Calculated properties

According to r2SCAN meta-GGA, the (100) surface of Si2CGe [Fmm2] (7.0 Å film) has an electron affinity χ of 4.3 eV.
At the r2SCAN+rVV10 level, the (11-20) facet of Ru-Rh-Co-Al compound RuRhCoAl [P3m1] (film thickness 6.8 Å) shows a specific surface energy of 2.6 J m⁻².
According to rVV10, a neutral N interstitial in Pt3Se4 [R-3m] (28-atom cell) has an average DOS within approximately ±0.4 eV of the Fermi level of 0.413 states/eV per atom.
According to PET-OMat-S (machine-learned potential), Y2Ni3Cu [P63/mmc] (remark: without LO-TO splitting) has an ω_max(Γ) of 235 cm^-1.
At the r2SCAN+SOC level, the (11-20) facet of KZnSb (potassium zinc antimonide) [P-6m2] (film thickness 6.7 Å) shows a theoretical energy gap of 1.0 eV.
According to DFT (PBEsol), the (010) facet of MnRhP (manganese rhodium phosphide) [Pnma] (film thickness 5.4 Å) has a magnetic moment of 1.0 μB per atom.
According to r2SCAN meta-GGA, TaWMo2N4 (tantalum tungsten molybdenum nitride) [P-3m1] has a unit-cell parameter a of 2.854 Å and a unit cell dimension c of 11.56 Å.
At the revTPSS level, Zr6B3N2 [C2/m] shows a theoretical energy gap of 0.0 eV.
According to HSE12s, the point defect Fe_Co in Zr2CoNiSb2 (zirconium cobalt nickel antimonide) [Fdd2] (substituted fraction x = 1/4) has an average DOS within approximately ±0.4 eV of the Fermi level of 0.307 states/eV per atom.
According to MACE-MPA-0 (machine-learned potential), the neutral point defect Vac_Ta (site 3 of 3) in Ta-Nb compound Ta7Nb9 [Pm-3m] (niobium-rich, 32 atoms/cell) has a formation enthalpy of 2.6 eV.
At the HSE06 hybrid DFT level, P substituting for Ge (site 6 of 6) in SnSi6CGe6 [Cm] (1 in 18) shows an average DOS within approximately ±0.4 eV of the Fermi level of 0.045 states/eV per atom.
According to vdW-DF2, In3Se2S2 [R3m] has an average DOS within approximately ±0.4 eV of the Fermi level of 0.336 states/eV per atom.